{"compound": "hydroxylated monoclinic HfO2(-111), with 2.3 terminal OH and 2.3 bridging OH per nm²", "system": "surface Hf atom (bonded to 6 O and H; 1.6 Å below the adsorbate-free surface's top heavy atom) beside the adsorbed product of the step O-SiH2(NEt2)* + H2O → O-SiH2(OH)* + HNEt2 (earlier: SiH2(NEt2)2 binds at O-H and loses NEt2 as HNEt2), coverage 0.76 per nm²", "method": "PBEsol ΔSCF on r²SCAN+rVV10 geometries", "remark": "its lab check passed, but had no case like this; its calibration, in a metal, may not carry over; the product may have lower forms; less sure for a transition metal in a compound", "core-level Hf 4f7/2 binding energy (from the vacuum level of the adsorbate-free surface, calibrated to one measured line) [eV]": 20.99}